First-principles data

Crystal; Space group; System; Functional; Remark; Result
monoclinic Ge3Si; C2/m; -0.8% biaxial strain parallel to (100); PET-OMAD-S (machine-learned potential); -; "energy relative to the unstrained cell 1.383 meV/atom; mean in-plane stress, positive in tension -1.279 GPa"
monoclinic NiFe2; C2/m; (001) in-plane biaxial strain of +1%, no out-of-plane cell relaxation; MACE-MPA-0 (machine-learned potential); -; "energy relative to the unstrained cell 2.378 meV/atom; mean in-plane stress, positive in tension 3.239 GPa"
rhombohedral GaInO3; R32; +1.5% shear deformation between [0001] and [1-100]; DFT-PBE; -; "energy relative to the unstrained cell 0.438 meV/atom; shear stress 0.897 GPa"
ZnAl2O4 spinel; Fd-3m; -1.6% biaxial strain in the (001) plane; PET-OMAD-S+D3(BJ) (machine-learned potential); -; "energy relative to the unstrained cell 4.158 meV/atom; mean in-plane stress, positive in tension -4.485 GPa"
monoclinic In2AuNi; P2/m; (100) in-plane biaxial strain of +1.5%, no out-of-plane cell relaxation; PET-OMat-S (machine-learned potential); -; "energy relative to the unstrained cell 4.960 meV/atom; mean in-plane stress, positive in tension 2.502 GPa"
monoclinic InScSi2O7; C2; +0.75% shear deformation between [010] and [001]; SevenNet-l3i5 (machine-learned potential); -; "energy relative to the unstrained cell 0.176 meV/atom; shear stress 0.624 GPa"
hexagonal Cu3Co5; P-6m2; -2.4% biaxial strain parallel to (0001); DFT-PBE; doubtful; energy relative to the unstrained cell 18.28 meV/atom
fcc Ti; -; uniaxial strain ε = +0.8% along [110]; spline MEAM (force field); -; "energy relative to the unstrained cell 0.368 meV/atom; uniaxial stress, positive in tension 0.817 GPa"